Zn2SO (No. 26) by DFT (LDA) (remark: doubtful: it includes the strain energy of another functional's geometry) → ΔE_mix vs. P63mc ZnO and P63mc ZnS 65.39 meV per atom
Zn8SO7 (No. 156) by hybrid DFT (HSE06) → ΔE_mix vs. P63mc ZnO and P63mc ZnS 51.34 meV per atom